Computed values

4H-CSi, platinum on the silicon site, 4H polytype, charge -1, spin 3/2, on the hexagonal site of Si, about C3v symmetry, nucleus: Si with 4 C at 1.87 to 1.89 Å, 6.19 Å from the atom with the most spin, mean of 3 alike | DD-PBE0 on HSE06 geometries | Voronoi spin population of the atom 0.004 electrons
HfO4Zr (space group Pc), nitrogen on the oxygen site next to an oxygen vacancy, polar orthorhombic phase, Hf and Zr in alternate (001) planes, charge 0, spin 1/2, on the O site with 1 Hf and 2 Zr at a mean 2.11 Å and the O site with 2 Hf and 2 Zr at a mean 2.19 Å, about C1 symmetry, nucleus: Hf with 6 O at 2.06 to 2.27 Å and 1 N at 2.15 Å, 6.39 Å from the atom with the most spin | PBEsol on HSE06 geometries | Voronoi spin population of the atom 0.012 electrons